Relaxed structures from a DFT study of Re on Mg's site in MgZnO2 (Pmc21)

They can include metastable forms and reference structures, such as a clean host or a free molecule. Learned potentials proposed many of the starting structures, and made any amorphous part.

A periodic cell (Mg15O32ReZn16, charge +3, atomic moments summing to 1.9 μB), relaxed in r2SCAN with forces of up to 0.17 eV/Å left:
64
Lattice="-6.5291 5.614 5.1527 -6.5291 5.614 -5.1527 -6.5291 -5.614 5.1527" pbc="T T T"
Mg -6.526 4.535 -2.526
O -8.178 3.745 -1.979
O -4.875 3.745 -1.979
O -9.809 6.521 -1.95
Mg -9.707 0.929 -0.055
Mg -3.345 0.929 -0.055
Zn -11.422 3.898 -0.071
Zn -11.264 9.256 -0.081
Mg -6.526 0.985 -0.003
Zn -8.153 3.745 0.011
Zn -4.9 3.745 0.011
Mg -13.055 6.58 0.018
Mg -9.786 6.552 0.034
Re -13.058 0.926 0.342
O -11.441 1.845 0.547
O -8.162 1.876 0.597
O -4.89 1.876 0.597
O -13.055 4.679 0.621
O -9.797 4.675 0.601
O -6.526 4.757 0.581
O -11.417 7.472 0.602
O -13.055 10.309 0.574
Mg -9.788 -0.96 2.576
Mg -3.265 -0.959 2.576
Mg -6.526 -0.931 2.55
Zn -8.128 1.863 2.573
Zn -4.921 1.863 2.574
Mg -13.055 4.676 2.601
Mg -9.789 4.662 2.56
Mg -6.526 4.663 2.575
Zn -14.687 7.477 2.587
Zn -11.424 7.477 2.587
O -13.054 0.923 2.697
Zn -14.813 1.931 2.697
Zn -11.295 1.93 2.696
O -8.141 -1.876 3.143
O -4.911 -1.875 3.143
O -8.153 3.763 3.145
O -4.898 3.763 3.146
O -9.77 0.907 3.202
O -6.525 0.915 3.205
O -14.69 3.765 3.181
O -11.419 3.765 3.18
O -16.345 6.531 3.153
O -13.055 6.547 3.179
O -9.766 6.53 3.153
Zn -8.16 -1.715 5.081
Mg -13.056 0.966 5.059
Zn -8.318 3.642 5.071
Mg -9.794 0.938 5.185
Zn -14.667 3.77 5.185
Zn -11.444 3.768 5.184
O -8.142 -3.767 5.7
O -14.652 1.852 5.721
O -11.459 1.851 5.719
O -13.055 4.725 5.744
O -9.785 -0.938 5.754
O -8.164 1.858 5.755
O -16.33 4.711 5.758
O -9.782 4.711 5.757
Mg -9.792 -0.952 7.713
Zn -14.717 1.889 7.708
Zn -11.392 1.892 7.705
O -13.055 0.915 8.67

A periodic cell (Mg15O32ReZn16, charge +1, atomic moments summing to 1.8 μB), relaxed in r2SCAN with forces of up to 0.19 eV/Å left:
64
Lattice="-6.5291 5.614 5.1527 -6.5291 5.614 -5.1527 -6.5291 -5.614 5.1527" pbc="T T T"
Mg -9.786 4.67 -2.581
Mg -6.53 4.515 -2.403
O -9.764 6.548 -1.986
O -8.209 3.718 -1.942
O -4.846 3.721 -1.946
Zn -11.282 9.3 -0.081
Mg -9.841 0.981 -0.029
Mg -6.53 0.985 -0.015
Mg -3.223 0.981 -0.033
Zn -8.187 3.735 0.045
Zn -4.864 3.733 0.041
Zn -11.462 3.848 -0.049
Mg -13.051 6.627 0.003
Mg -9.756 6.568 -0.001
Re -13.052 0.632 0.296
O -8.192 1.852 0.588
O -4.867 1.85 0.584
O -11.518 1.955 0.564
O -9.808 4.702 0.599
O -6.526 4.725 0.567
O -13.054 4.768 0.616
O -11.383 7.476 0.574
O -13.043 10.018 0.725
Mg -6.525 -0.913 2.54
Zn -14.713 1.908 2.542
Mg -9.796 -0.941 2.569
Zn -11.392 1.914 2.594
Zn -8.161 1.86 2.569
Zn -4.892 1.859 2.564
Mg -13.054 4.683 2.583
Mg -9.8 4.675 2.563
Mg -6.525 4.686 2.561
Zn -14.709 7.468 2.575
Zn -11.405 7.473 2.566
O -13.052 0.86 3.003
O -8.146 -1.825 3.116
O -4.907 -1.835 3.13
O -8.156 3.761 3.134
O -4.893 3.759 3.121
O -9.81 0.933 3.182
O -6.525 0.943 3.183
O -14.681 3.754 3.169
O -11.424 3.767 3.179
O -16.354 6.537 3.163
O -9.768 6.538 3.161
O -13.057 6.561 3.168
Zn -8.117 -1.757 5.087
Mg -13.058 0.969 5.062
Zn -8.288 3.679 5.086
Mg -9.822 0.951 5.164
Zn -14.673 3.757 5.167
Zn -11.438 3.765 5.173
O -8.067 -3.65 5.659
O -14.651 1.863 5.748
O -11.461 1.864 5.746
O -8.192 1.857 5.736
O -16.314 4.729 5.75
O -13.056 4.729 5.731
O -9.772 -0.914 5.753
O -9.789 4.726 5.751
Mg -9.776 -0.944 7.715
Zn -14.669 1.894 7.757
Zn -11.454 1.888 7.754
O -13.068 0.919 8.524

A periodic cell (Mg15O32ReZn16, charge +1, atomic moments summing to 3.6 μB), relaxed in r2SCAN with forces of up to 0.12 eV/Å left:
64
Lattice="-6.5291 5.614 5.1527 -6.5291 5.614 -5.1527 -6.5291 -5.614 5.1527" pbc="T T T"
Mg -6.526 4.63 -2.471
O -8.177 3.748 -1.986
O -4.876 3.748 -1.986
O -9.767 6.545 -1.995
Zn -11.275 9.258 -0.07
Mg -9.81 0.985 -0.017
Mg -6.526 0.985 -0.012
Mg -3.242 0.984 -0.018
Zn -8.166 3.744 0.002
Zn -4.888 3.744 0.002
Zn -11.455 3.853 -0.044
Mg -9.762 6.556 -0.012
Re -13.056 0.692 0.257
O -11.525 1.945 0.56
O -8.18 1.864 0.578
O -4.872 1.864 0.578
O -9.796 4.692 0.589
O -6.527 4.686 0.596
O -13.056 4.753 0.612
O -11.39 7.445 0.585
O -13.055 10.025 0.596
Mg -6.525 -0.929 2.548
Mg -9.793 -0.947 2.566
Mg -3.259 -0.947 2.567
Zn -8.164 1.858 2.557
Zn -4.888 1.858 2.557
Mg -6.526 4.624 2.561
Mg -13.055 4.691 2.58
Mg -9.797 4.677 2.556
Zn -14.696 7.483 2.577
Zn -11.415 7.483 2.577
Zn -14.662 1.893 2.656
Zn -11.45 1.891 2.655
O -8.151 -1.84 3.142
O -4.901 -1.841 3.142
O -8.175 3.746 3.137
O -4.877 3.746 3.137
O -9.814 0.931 3.157
O -6.526 0.937 3.174
O -14.685 3.773 3.162
O -11.425 3.771 3.161
O -16.335 6.541 3.18
O -9.775 6.542 3.179
O -13.055 6.559 3.174
O -13.056 0.915 3.268
Zn -8.128 -1.761 5.109
Mg -9.819 0.941 5.14
Mg -6.526 0.999 5.147
Zn -8.307 3.643 5.083
Mg -13.055 0.965 5.229
Zn -14.675 3.773 5.157
Zn -11.434 3.77 5.155
O -8.057 -3.668 5.713
O -9.786 -0.922 5.742
O -8.191 1.83 5.738
O -14.693 1.891 5.746
O -11.416 1.889 5.746
O -16.331 4.732 5.747
O -13.054 4.728 5.738
O -9.78 4.731 5.748
Mg -9.784 -0.937 7.709
Zn -14.687 1.887 7.733
Zn -11.422 1.885 7.732
O -13.054 0.894 8.313

A periodic cell (Mg15O32ReZn16, charge -1, atomic moments summing to 1.9 μB), relaxed in r2SCAN with forces of up to 0.35 eV/Å left:
64
Lattice="-6.5291 5.614 5.1527 -6.5291 5.614 -5.1527 -6.5291 -5.614 5.1527" pbc="T T T"
Mg -6.511 4.652 -2.307
O -9.783 6.519 -2.006
O -8.189 3.742 -1.928
O -4.904 3.635 -1.818
Zn -11.484 3.814 -0.055
Zn -11.456 9.396 -0.116
Mg -9.835 0.932 -0.015
Mg -6.549 0.934 -0.043
Mg -3.261 0.867 -0.04
Mg -9.816 6.6 -0.027
Re -13.046 0.473 0.111
Zn -8.211 3.725 0.08
Zn -4.872 3.712 0.14
O -11.409 1.994 0.539
O -13.111 4.763 0.55
O -8.182 1.823 0.564
O -4.891 1.786 0.574
O -9.841 4.738 0.571
O -11.455 7.535 0.558
O -6.551 4.668 0.667
O -11.937 -0.411 1.318
Mg -9.983 -0.963 2.423
Mg -6.602 -0.954 2.526
Mg -3.274 -0.976 2.545
Zn -14.671 1.815 2.498
Zn -11.496 1.818 2.527
Zn -4.913 1.798 2.543
Mg -13.083 4.647 2.512
Mg -9.862 4.617 2.537
Zn -14.731 7.51 2.532
Zn -8.226 1.822 2.56
Mg -16.304 4.66 2.587
Zn -11.472 7.464 2.566
Mg -6.589 4.624 2.683
O -4.88 3.699 3.048
O -8.273 -1.812 3.099
O -4.949 -1.823 3.12
O -14.68 3.692 3.071
O -11.488 3.717 3.132
O -8.26 3.689 3.069
O -13.115 6.511 3.133
O -9.856 6.483 3.147
O -9.857 0.877 3.159
O -6.564 0.907 3.157
O -16.353 6.542 3.16
O -13.123 0.953 3.329
Zn -8.178 -1.848 5.075
Mg -9.809 0.974 5.133
Mg -6.579 1.028 5.123
Zn -14.62 3.675 5.068
Zn -11.455 3.694 5.122
Zn -8.052 3.945 5.143
Mg -13.089 0.938 5.268
O -8.126 -3.786 5.598
O -16.2 4.63 5.585
O -8.198 1.964 5.699
O -9.889 4.642 5.743
O -13.063 4.68 5.713
O -9.766 -0.9 5.776
O -14.722 1.842 5.785
O -11.449 1.831 5.792
Zn -14.8 1.908 7.761
Zn -11.46 1.893 7.78
O -13.141 0.963 8.372

A periodic cell (Mg15O32ReZn16, charge -3), relaxed in r2SCAN with forces of up to 0.37 eV/Å left:
64
Lattice="-6.5291 5.614 5.1527 -6.5291 5.614 -5.1527 -6.5291 -5.614 5.1527" pbc="T T T"
Mg -6.534 4.704 -2.458
O -9.757 6.506 -2.022
O -8.181 3.73 -1.901
O -4.958 3.631 -1.843
Mg -3.221 0.847 -0.057
Mg -6.585 0.911 -0.053
Zn -11.499 3.896 -0.089
Zn -11.612 9.471 -0.127
Mg -9.963 0.865 0.008
Mg -9.809 6.625 -0.043
Zn -8.201 3.709 0.098
Zn -4.903 3.691 0.127
Re -12.925 0.433 0.212
O -11.502 2.074 0.448
O -4.904 1.743 0.529
O -8.249 1.773 0.546
O -13.134 4.814 0.532
O -11.456 7.54 0.537
O -9.835 4.758 0.566
O -6.557 4.627 0.736
O -11.649 -0.08 1.528
Mg -10.01 -0.938 2.415
Zn -14.587 1.726 2.393
Mg -6.612 -0.961 2.495
Mg -3.242 -0.98 2.521
Zn -11.497 1.77 2.534
Zn -4.885 1.774 2.507
Mg -13.085 4.622 2.487
Mg -9.852 4.61 2.535
Zn -14.729 7.507 2.542
Zn -11.488 7.462 2.543
Zn -8.224 1.823 2.553
Mg -16.305 4.622 2.603
Mg -6.573 4.645 2.776
O -14.665 3.64 3.031
O -4.871 3.647 2.987
O -8.254 3.681 3.041
O -8.291 -1.781 3.077
O -4.941 -1.795 3.085
O -6.552 0.897 3.131
O -11.484 3.694 3.107
O -13.119 6.478 3.132
O -9.883 6.474 3.132
O -9.799 0.892 3.238
O -16.337 6.519 3.166
O -13.131 0.953 3.458
Zn -14.635 3.619 5.032
Zn -8.203 -1.833 5.063
Mg -6.589 1.074 5.098
Zn -11.459 3.66 5.108
Mg -9.799 0.984 5.186
Zn -7.944 4.043 5.202
Mg -13.09 0.899 5.374
O -8.154 -3.733 5.535
O -16.208 4.555 5.557
O -8.196 1.977 5.72
O -9.91 4.628 5.73
O -13.08 4.656 5.685
O -9.801 -0.897 5.784
O -14.729 1.824 5.824
O -11.442 1.827 5.833
Zn -14.789 1.902 7.82
Zn -11.472 1.876 7.849
O -13.144 0.973 8.352

A periodic cell (Mg15O32ReZn16, charge -3, atomic moments summing to 1.6 μB), relaxed in r2SCAN with forces of up to 0.38 eV/Å left:
64
Lattice="-6.5291 5.614 5.1527 -6.5291 5.614 -5.1527 -6.5291 -5.614 5.1527" pbc="T T T"
Mg -6.542 4.679 -2.376
O -9.755 6.503 -2.021
O -8.195 3.732 -1.911
O -4.947 3.631 -1.819
Zn -11.53 9.454 -0.162
Mg -3.256 0.863 -0.054
Zn -11.48 3.87 -0.066
Mg -9.902 0.892 -0.012
Mg -6.576 0.919 -0.042
Mg -9.806 6.615 -0.039
Zn -8.204 3.718 0.088
Zn -4.895 3.7 0.143
Re -12.966 0.417 0.187
O -4.906 1.76 0.549
O -11.432 2.051 0.526
O -13.116 4.8 0.544
O -11.445 7.555 0.532
O -8.222 1.801 0.563
O -9.824 4.754 0.582
O -6.561 4.655 0.721
O -11.774 -0.255 1.45
Mg -10.01 -0.956 2.415
Zn -14.617 1.759 2.399
Mg -6.61 -0.954 2.513
Mg -3.263 -0.986 2.528
Zn -11.517 1.798 2.543
Zn -4.888 1.775 2.525
Mg -13.075 4.638 2.502
Mg -9.85 4.619 2.55
Zn -14.732 7.502 2.534
Zn -11.492 7.464 2.547
Zn -8.232 1.831 2.566
Mg -16.289 4.64 2.581
Mg -6.562 4.629 2.74
O -14.662 3.654 3.035
O -4.854 3.664 2.975
O -8.293 -1.772 3.072
O -4.95 -1.821 3.103
O -6.56 0.906 3.14
O -11.48 3.711 3.129
O -8.25 3.695 3.09
O -13.128 6.491 3.142
O -9.882 6.481 3.14
O -9.849 0.89 3.182
O -16.346 6.525 3.159
O -13.129 0.951 3.412
Zn -14.625 3.64 5.038
Zn -8.19 -1.819 5.054
Mg -9.817 0.977 5.146
Mg -6.572 1.059 5.106
Zn -11.449 3.682 5.124
Zn -7.97 3.952 5.201
Mg -13.093 0.919 5.326
O -8.145 -3.743 5.506
O -16.188 4.593 5.572
O -8.204 1.95 5.702
O -9.882 4.639 5.731
O -13.069 4.666 5.704
O -9.789 -0.891 5.77
O -14.723 1.836 5.809
O -11.45 1.83 5.822
Zn -14.81 1.922 7.798
Zn -11.486 1.861 7.827
O -13.182 0.966 8.378

A periodic cell (Mg15O32ReZn16, charge +5), relaxed in r2SCAN with forces of up to 0.46 eV/Å left:
64
Lattice="-6.5291 5.614 5.1527 -6.5291 5.614 -5.1527 -6.5291 -5.614 5.1527" pbc="T T T"
Mg -9.782 4.676 -2.569
Mg -6.528 4.548 -2.419
O -8.188 3.742 -1.973
O -4.868 3.741 -1.973
O -9.792 6.525 -1.951
Zn -11.425 3.96 -0.061
Zn -11.188 9.194 -0.075
Mg -9.673 0.914 -0.028
Mg -3.383 0.914 -0.028
Mg -6.529 0.993 0.03
Zn -8.172 3.732 0.01
Zn -4.884 3.731 0.01
Mg -9.805 6.523 0.025
Mg -13.058 6.589 0.035
Re -13.057 0.896 0.33
O -11.515 1.791 0.508
O -8.163 1.886 0.628
O -4.893 1.885 0.628
O -13.057 4.681 0.629
O -9.793 4.666 0.615
O -6.527 4.737 0.58
O -11.411 7.449 0.632
O -13.057 10.354 0.631
O -13.058 0.942 2.492
Mg -6.529 4.514 2.542
Mg -9.804 -0.938 2.583
Mg -6.528 -0.933 2.56
Zn -8.125 1.835 2.593
Zn -4.931 1.836 2.592
Mg -13.058 4.694 2.601
Mg -9.787 4.654 2.568
Zn -14.656 7.471 2.612
Zn -11.459 7.471 2.611
Zn -14.799 1.94 2.822
Zn -11.316 1.94 2.819
O -8.152 -1.862 3.168
O -4.905 -1.863 3.167
O -9.795 0.911 3.2
O -6.528 0.903 3.229
O -8.167 3.74 3.181
O -4.89 3.741 3.18
O -14.682 3.771 3.176
O -11.432 3.771 3.175
O -16.334 6.52 3.188
O -13.057 6.542 3.217
O -9.781 6.519 3.188
Zn -8.16 -1.652 5.091
Zn -8.397 3.58 5.079
Mg -9.78 0.909 5.176
Zn -14.661 3.819 5.169
Zn -11.455 3.819 5.168
Mg -13.057 0.985 5.301
O -8.07 -3.824 5.659
O -14.695 1.883 5.703
O -11.419 1.883 5.702
O -9.793 -0.948 5.768
O -8.175 1.835 5.786
O -16.332 4.709 5.773
O -13.057 4.727 5.762
O -9.783 4.708 5.773
Zn -14.972 2.022 7.617
Zn -11.144 2.022 7.615
Mg -9.797 -0.96 7.722
O -13.058 0.753 8.864

A periodic cell (Mg15O32ReZn16, charge -2, atomic moments summing to 1 μB), relaxed in r2SCAN with forces of up to 0.35 eV/Å left:
64
Lattice="-6.5291 5.614 5.1527 -6.5291 5.614 -5.1527 -6.5291 -5.614 5.1527" pbc="T T T"
Mg -6.541 4.686 -2.345
O -9.765 6.507 -2.019
O -8.195 3.733 -1.907
O -4.942 3.632 -1.812
Zn -11.512 9.455 -0.164
Mg -6.572 0.918 -0.052
Mg -3.252 0.866 -0.056
Zn -11.492 3.846 -0.064
Mg -9.893 0.899 -0.017
Mg -9.811 6.616 -0.036
Zn -8.209 3.718 0.096
Zn -4.889 3.697 0.148
Re -12.955 0.441 0.181
O -4.906 1.759 0.547
O -11.423 2.038 0.544
O -13.119 4.79 0.538
O -11.452 7.558 0.54
O -8.214 1.802 0.559
O -9.842 4.749 0.571
O -6.559 4.652 0.707
O -11.808 -0.289 1.434
Mg -10.014 -0.951 2.409
Zn -14.622 1.76 2.407
Mg -6.611 -0.957 2.506
Mg -3.266 -0.984 2.533
Zn -4.894 1.775 2.517
Mg -13.079 4.636 2.498
Mg -9.85 4.62 2.542
Zn -14.733 7.509 2.535
Zn -11.51 1.802 2.552
Zn -8.228 1.831 2.56
Mg -16.29 4.641 2.58
Zn -11.487 7.473 2.551
Mg -6.561 4.629 2.736
O -14.665 3.655 3.038
O -4.853 3.659 2.978
O -8.294 -1.776 3.076
O -4.954 -1.824 3.109
O -6.559 0.904 3.139
O -11.48 3.717 3.131
O -8.249 3.695 3.079
O -13.123 6.497 3.127
O -9.879 6.486 3.133
O -9.845 0.891 3.181
O -16.344 6.53 3.153
O -13.125 0.965 3.411
Zn -14.628 3.638 5.039
Zn -8.193 -1.833 5.055
Mg -9.814 0.979 5.148
Mg -6.575 1.052 5.106
Zn -11.446 3.682 5.125
Zn -7.982 3.956 5.198
Mg -13.094 0.925 5.332
O -8.147 -3.744 5.528
O -16.188 4.6 5.565
O -8.199 1.953 5.706
O -9.882 4.639 5.733
O -13.069 4.662 5.695
O -9.783 -0.894 5.768
O -14.728 1.836 5.813
O -11.448 1.831 5.825
Zn -14.797 1.92 7.802
Zn -11.486 1.861 7.828
O -13.172 0.964 8.381

A periodic cell (Mg15O32ReZn16, atomic moments summing to 2.8 μB), relaxed in r2SCAN with forces of up to 0.17 eV/Å left:
64
Lattice="-6.5291 5.614 5.1527 -6.5291 5.614 -5.1527 -6.5291 -5.614 5.1527" pbc="T T T"
Mg -6.469 4.637 -2.234
O -8.172 3.757 -1.959
O -9.798 6.531 -2.005
O -4.845 3.64 -1.83
Zn -11.316 9.341 -0.06
Mg -9.803 0.94 -0.022
Mg -6.541 0.945 -0.04
Mg -3.3 0.88 -0.04
Zn -8.216 3.719 0.05
Zn -11.49 3.769 -0.039
Mg -9.814 6.564 -0.027
Zn -4.851 3.714 0.122
O -11.44 1.9 0.521
O -8.171 1.831 0.556
O -4.897 1.812 0.599
O -13.099 4.745 0.569
O -9.848 4.705 0.556
O -6.541 4.684 0.604
O -11.44 7.499 0.565
O -12.159 -0.587 1.204
Mg -9.905 -0.967 2.486
Mg -6.571 -0.95 2.532
Zn -11.481 1.826 2.53
Zn -8.22 1.807 2.546
Mg -9.874 4.617 2.517
Mg -13.089 4.655 2.533
Zn -14.72 7.519 2.52
Mg -3.275 -0.971 2.554
Zn -14.696 1.849 2.57
Zn -4.929 1.831 2.567
Mg -6.609 4.618 2.597
Mg -16.323 4.674 2.586
Zn -11.463 7.462 2.565
O -8.262 3.684 3.013
O -8.223 -1.835 3.12
O -4.937 -1.836 3.137
O -14.702 3.72 3.103
O -11.489 3.713 3.129
O -4.918 3.749 3.127
O -13.107 6.524 3.135
O -9.848 6.477 3.149
O -9.859 0.881 3.164
O -6.563 0.91 3.166
O -16.343 6.548 3.159
O -13.11 0.957 3.287
Zn -8.118 3.938 5.04
Zn -8.173 -1.812 5.086
Mg -9.802 0.992 5.14
Mg -6.573 1.016 5.131
Zn -14.62 3.697 5.1
Zn -11.452 3.701 5.122
Re -6.644 -5.089 5.242
Mg -13.082 0.964 5.233
O -8.141 -3.777 5.628
O -8.183 1.994 5.68
O -16.192 4.666 5.663
O -13.051 4.69 5.719
O -9.877 4.654 5.747
O -9.765 -0.888 5.781
O -14.725 1.842 5.771
O -11.449 1.839 5.793
Zn -14.81 1.903 7.741
Zn -11.438 1.901 7.77
O -13.143 0.953 8.401

A periodic cell (Mg15O32ReZn16, charge +2, atomic moments summing to 1 μB), relaxed in r2SCAN with forces of up to 0.43 eV/Å left:
64
Lattice="-6.5291 5.614 5.1527 -6.5291 5.614 -5.1527 -6.5291 -5.614 5.1527" pbc="T T T"
Mg -6.526 4.539 -2.496
O -8.184 3.741 -1.972
O -4.868 3.741 -1.972
O -9.802 6.531 -1.952
Mg -9.74 0.953 -0.051
Mg -3.31 0.952 -0.051
Zn -11.429 3.849 -0.072
Zn -11.29 9.268 -0.08
Mg -6.525 0.978 -0.012
Zn -8.158 3.749 0.019
Zn -4.893 3.748 0.019
Mg -13.055 6.573 0.013
Mg -9.779 6.555 0.029
Re -13.05 0.856 0.358
O -11.417 1.896 0.577
O -8.161 1.872 0.591
O -4.889 1.872 0.591
O -13.056 4.685 0.614
O -9.803 4.678 0.599
O -6.525 4.755 0.571
O -11.415 7.469 0.593
O -13.058 10.213 0.609
Mg -9.79 -0.951 2.573
Mg -3.263 -0.951 2.573
Mg -6.527 -0.93 2.551
Zn -14.791 1.933 2.648
Zn -8.14 1.864 2.571
Zn -4.913 1.863 2.571
Mg -13.055 4.673 2.594
Mg -9.796 4.667 2.561
Mg -6.526 4.689 2.569
Zn -14.692 7.478 2.58
Zn -11.419 7.478 2.581
Zn -11.321 1.932 2.651
O -13.056 0.905 2.853
O -8.147 -1.863 3.129
O -4.906 -1.863 3.129
O -8.154 3.765 3.134
O -4.899 3.764 3.136
O -9.779 0.917 3.201
O -6.527 0.922 3.196
O -14.69 3.771 3.191
O -11.42 3.771 3.189
O -16.337 6.535 3.151
O -13.056 6.548 3.17
O -9.772 6.535 3.15
Mg -13.056 0.972 5.02
Zn -8.154 -1.767 5.082
Zn -8.293 3.654 5.071
Mg -9.801 0.94 5.182
Zn -14.675 3.765 5.189
Zn -11.436 3.764 5.188
O -8.163 -3.721 5.729
O -14.651 1.853 5.726
O -11.459 1.853 5.725
O -8.166 1.856 5.745
O -13.055 4.723 5.744
O -9.778 -0.936 5.753
O -16.34 4.72 5.752
O -9.773 4.718 5.751
Mg -9.786 -0.948 7.715
Zn -14.678 1.873 7.731
Zn -11.429 1.873 7.729
O -13.054 0.927 8.578

A periodic cell (Mg15O32ReZn16, charge +2, atomic moments summing to 2.8 μB), relaxed in r2SCAN with forces of up to 0.14 eV/Å left:
64
Lattice="-6.5291 5.614 5.1527 -6.5291 5.614 -5.1527 -6.5291 -5.614 5.1527" pbc="T T T"
Mg -6.525 4.457 -2.52
O -8.199 3.721 -1.965
O -4.853 3.719 -1.965
O -9.777 6.534 -1.966
Zn -11.449 3.89 -0.061
Zn -11.276 9.264 -0.079
Mg -9.799 0.982 -0.025
Mg -6.526 0.991 -0.006
Mg -3.254 0.981 -0.024
Zn -8.174 3.745 0.021
Zn -4.879 3.744 0.022
Mg -13.055 6.622 0.018
Mg -9.761 6.563 0.018
Re -13.055 0.77 0.359
O -8.18 1.868 0.59
O -4.872 1.867 0.591
O -11.5 1.984 0.561
O -9.798 4.698 0.602
O -6.526 4.743 0.566
O -13.055 4.755 0.621
O -11.388 7.463 0.602
O -13.056 10.088 0.597
Mg -9.79 -0.956 2.574
Mg -3.263 -0.955 2.574
Mg -6.525 -0.915 2.553
Zn -14.776 1.944 2.617
Zn -11.335 1.944 2.616
Zn -8.15 1.856 2.568
Zn -4.903 1.857 2.569
Mg -6.526 4.643 2.562
Mg -13.055 4.689 2.59
Mg -9.795 4.671 2.565
Zn -14.714 7.455 2.589
Zn -11.396 7.452 2.591
O -13.055 0.842 2.725
O -8.138 -1.858 3.129
O -4.914 -1.86 3.129
O -8.165 3.751 3.131
O -4.887 3.752 3.132
O -9.804 0.919 3.186
O -6.526 0.936 3.199
O -14.683 3.772 3.192
O -11.427 3.772 3.192
O -16.369 6.535 3.173
O -9.739 6.534 3.174
O -13.055 6.56 3.178
Mg -13.055 0.955 5.024
Zn -8.133 -1.725 5.092
Zn -8.307 3.649 5.072
Mg -9.82 0.948 5.17
Zn -14.67 3.778 5.19
Zn -11.441 3.776 5.19
O -8.082 -3.63 5.714
O -14.633 1.857 5.732
O -11.477 1.856 5.731
O -13.055 4.736 5.748
O -9.784 -0.916 5.755
O -8.194 1.849 5.754
O -16.334 4.732 5.755
O -9.777 4.731 5.754
Mg -9.785 -0.942 7.718
Zn -14.671 1.883 7.736
Zn -11.439 1.881 7.734
O -13.055 0.84 8.652

A periodic cell (Mg15O32ReZn16, charge +4, atomic moments summing to 1 μB), relaxed in r2SCAN with forces of up to 0.20 eV/Å left:
64
Lattice="-6.5291 5.614 5.1527 -6.5291 5.614 -5.1527 -6.5291 -5.614 5.1527" pbc="T T T"
Mg -9.791 4.653 -2.558
Mg -6.528 4.545 -2.528
O -8.173 3.751 -1.966
O -4.883 3.752 -1.966
O -9.806 6.516 -1.942
Zn -11.417 3.924 -0.056
Zn -11.251 9.247 -0.061
Mg -9.675 0.905 -0.043
Mg -3.385 0.904 -0.043
Mg -6.529 0.986 0.022
Zn -8.148 3.74 0.023
Zn -4.909 3.74 0.022
Mg -9.804 6.544 0.043
Mg -13.057 6.58 0.036
Re -13.062 0.972 0.33
O -11.45 1.786 0.513
O -8.162 1.878 0.62
O -4.896 1.878 0.62
O -13.057 4.667 0.637
O -9.792 4.672 0.614
O -6.528 4.746 0.624
O -11.424 7.468 0.629
O -13.052 10.37 0.569
Mg -9.795 -0.959 2.594
Mg -6.527 -0.936 2.561
O -13.058 0.943 2.552
Zn -8.123 1.855 2.593
Zn -4.934 1.855 2.592
Mg -9.786 4.648 2.57
Mg -6.527 4.62 2.605
Mg -13.056 4.68 2.614
Zn -14.674 7.478 2.613
Zn -11.442 7.479 2.612
Zn -14.806 1.922 2.784
Zn -11.308 1.923 2.776
O -8.142 -1.877 3.166
O -4.914 -1.878 3.168
O -9.779 0.903 3.212
O -6.528 0.901 3.227
O -14.687 3.763 3.18
O -11.426 3.763 3.182
O -8.159 3.754 3.173
O -4.895 3.753 3.172
O -16.341 6.516 3.168
O -13.057 6.538 3.207
O -9.772 6.517 3.169
Zn -8.168 -1.684 5.094
Zn -8.335 3.632 5.092
Mg -9.783 0.933 5.197
Mg -13.057 0.959 5.189
Zn -14.665 3.783 5.184
Zn -11.449 3.781 5.185
O -8.137 -3.824 5.656
O -14.671 1.857 5.723
O -11.444 1.857 5.727
O -9.794 -0.94 5.766
O -8.161 1.854 5.782
O -16.323 4.702 5.78
O -13.057 4.721 5.758
O -9.791 4.702 5.78
Mg -9.798 -0.966 7.722
Zn -14.811 1.934 7.684
Zn -11.311 1.93 7.69
O -13.051 0.895 8.761

A periodic cell (Mg15O32ReZn16, charge +4, atomic moments summing to 1 μB), relaxed in r2SCAN with forces of up to 0.51 eV/Å left:
64
Lattice="-6.5291 5.614 5.1527 -6.5291 5.614 -5.1527 -6.5291 -5.614 5.1527" pbc="T T T"
Mg -6.543 4.545 -2.469
O -8.199 3.738 -1.975
O -4.887 3.734 -1.974
O -9.842 6.514 -1.953
Zn -11.433 3.927 -0.061
Zn -11.257 9.229 -0.073
Mg -9.691 0.891 -0.046
Mg -3.405 0.894 -0.04
Mg -6.55 0.979 0.012
Zn -8.171 3.735 0.012
Zn -4.916 3.731 0.014
Mg -9.82 6.527 0.028
Mg -13.074 6.571 0.032
Re -13.078 0.965 0.308
O -11.462 1.748 0.573
O -8.182 1.875 0.612
O -4.917 1.872 0.612
O -13.073 4.656 0.632
O -9.809 4.661 0.614
O -6.543 4.748 0.576
O -11.434 7.457 0.62
O -13.056 10.369 0.626
Mg -9.812 -0.952 2.586
Mg -3.279 -0.964 2.583
Mg -6.545 -0.941 2.563
Zn -8.145 1.853 2.585
Zn -4.967 1.853 2.584
Mg -9.798 4.649 2.57
Mg -6.543 4.608 2.553
Mg -13.07 4.672 2.611
Zn -14.693 7.471 2.604
Zn -11.457 7.467 2.603
O -13.084 0.934 2.756
Zn -14.831 1.923 2.812
Zn -11.324 1.924 2.779
O -8.163 -1.89 3.162
O -4.928 -1.888 3.168
O -9.79 0.905 3.212
O -6.553 0.898 3.223
O -14.71 3.767 3.175
O -11.434 3.764 3.182
O -8.165 3.756 3.17
O -4.919 3.754 3.165
O -16.367 6.524 3.167
O -13.074 6.535 3.196
O -9.778 6.521 3.172
Zn -8.184 -1.682 5.088
Mg -13.073 0.958 5.062
Zn -8.344 3.616 5.084
Mg -9.805 0.926 5.193
Zn -14.669 3.781 5.176
Zn -11.464 3.781 5.182
O -8.145 -3.842 5.692
O -14.684 1.849 5.692
O -11.472 1.854 5.706
O -9.808 -0.949 5.76
O -8.179 1.845 5.775
O -16.335 4.683 5.77
O -13.069 4.718 5.761
O -9.794 4.689 5.768
Zn -14.866 1.952 7.629
Mg -9.818 -0.96 7.716
Zn -11.32 1.938 7.653
O -13.05 0.878 8.763
